DFT results

[r2SCAN+rVV10] α-cristobalite SiO2(101) with 4.9 single silanols per nm², band of the bend of OH bonded to Hf and Si (mixed with the Si-O stretch of OH bonded to Si; bend of OH bonded to Si; the higher in wavenumber of 2 such; 2 modes per cell) at the reacting site before the step Hf-O-H* + ZnEt2 → Hf-O-ZnEt* + C2H6 (earlier: HfCl4 binds at O-H and loses Cl as HCl, then H2O replaces the grafted group's Cl with OH, releasing HCl (three times)), 1.6 nm² cell (remark: such values missed their lab check in r2SCAN+rVV10): intensity-weighted average harmonic wavenumber = 1004 cm⁻¹